Simulation summary

otherwise chlorine-covered, 2×1-reconstructed (001) surface of silicon, reaction Ge2H6(g) → Ge2H5* + H* (dissociative adsorption) at the two atoms of one dimer (bare Si and bare Si), cell area 2.36 nm² | HSE06-D3(BJ)//r2SCAN+rVV10 (remark: its k-points omit Γ, so the gap may be too wide) | theoretical thin-slab band gap including surface states before the reaction: 1.56 eV | vacuum-aligned highest occupied eigenvalue of the initial slab: -6.32 eV | pre-reaction slab LUMO (vs. vacuum): -4.76 eV | theoretical HOMO–LUMO gap of the thin slab at the TS (including surface states): 1.74 eV | theoretical HOMO–LUMO gap of the thin slab with adsorbed reaction products (including surface states): 2.29 eV
α-cristobalite SiO2(101) with 4.9 F per nm², etch step (*O)SiF3 + CF2(g) → SiF3-CF2-*O (CF2 inserting into the Si-O back bond; once the site has reacted with 2 HF), 1.63 nm² cell | HSE06-D3(BJ)//r2SCAN+rVV10 | theoretical band gap of the thin slab before the reaction step, including surface states: 8.10 eV | pre-reaction highest occupied energy level of the slab with respect to vacuum: -10.12 eV | E_LUMO (slab, before reaction, vs. vacuum): -2.02 eV | theoretical HOMO–LUMO gap of the thin slab at the transition state, including surface states: 6.26 eV | theoretical HOMO–LUMO gap of the thin slab with the reaction products adsorbed, including surface states: 8.15 eV